DFT results

| Formula | Case | Functional | Remark | Energy of the +1/0 transition level relative to the valence-band edge of Si$_{0.25}$Ge$_{0.75}$ [eV] |
|---|---|---|---|---|
| an O vacancy near the interface of SiO2 on relaxed Si0.25Ge0.75(001) | 1.5 Å into the amorphous SiO2 from interface 1, at a site bonded to 2 Si | HISS | one site in one model; one charge is only metastable; the same calculation in HSE06 missed its lab check | -1.81 |